crystal, space group, case, experiment, method, remark, result
FeSeS, No. 31, -1.2% (100) biaxial strain, -, DFT-HSE06, -, calculated band gap Eg 1.82 eV
FePt2, I4/mmm, on the lattice of FeNi2, -, DFT-PBE, -, lowest optical phonon frequency at Γ (imaginary shown as negative) 152.4 cm-1
SnZnS2, -, "sheet, on the lattice of SnZnSe2", -, DFT-PBE, -, conduction-band effective mass 0.17 m₀
MgCd2ZnO4, Pm, -, -, DFT-PBEsol, -, conduction-band effective mass 0.14 m₀
Hf3Zr2CN4, Immm, "+3.6% biaxial strain in the (001) plane, other dimensions held", -, DFT-PBEsol, -, mean NN distance 2.305 angstrom; d_min(Zr–first shell) 2.325 angstrom; maximum first-shell bond length around zirconium 2.350 angstrom
GaAl2N2As, Imm2, -, -, DFT-PBE, -, calculated density 4.453 g/cc; mean NN distance 2.024 angstrom; unit-cell edge length a 3.290 angstrom; lattice constant b 10.59 angstrom; length of lattice vector c 4.853 angstrom; average of the 4 shortest interatomic distances from the N site 1.963 angstrom
ordered Zr₀.₂₅Ti₀.₇₅Si, No. 6, -3% (001) biaxial strain, -, PET-OMat-S (machine-learned potential), -, V/N 15.2 Å^3/atom
AgAuS, No. 63, -, AgAuS (petrovskaite): density 9.44 g/cm³ (X-ray density), DFT (LDA), -, calculated density 9.874 g/cc; mean NN distance 2.382 angstrom; unit-cell edge length a 4.458 angstrom; lattice constant b 6.997 angstrom; length of lattice vector c 7.266 angstrom; average of the 3 shortest interatomic distances from the Au site 2.478 angstrom
NaNbOH₃, No. 2, at 3 GPa, -, DFT-PBEsol, -, calculated band gap Eg 0.00 eV
Bi₇AsSe₄, No. 156, -, -, GFN1-xTB (tight binding), -, lowest optical phonon frequency at Γ (imaginary shown as negative) 20.59 cm-1
CuZrN₂, No. 166, -, -, WC, doubtful, V/N 10.8 Å^3/atom
BaSrHgAs2, P3m1, +1.5% uniaxial strain along [1-100], -, DFT-PBE, doubtful, mean density of states in a window of roughly ±0.2 eV centred on EF 0.103 states/eV per atom